crystal & symmetry & case & theory & average volume per atom [Å³ per atom] \\
\hline
Mo2S3Se & P3m1 & +3% uniaxial strain along [1-100] & rev-vdW-DF2 & 19.0 \\
Hf$_4$Mo$_3$C$_3$N$_4$ & No. 107 & - & PET-OMat-S (machine-learned potential) & 11.3 \\
Hf3TiO8 & P4/mmm & at 20 GPa & DFT-PBE & 9.9 \\
Sn2GeSi & R3m & at 1.5 GPa & GFN1-xTB (tight binding) & 27.3 \\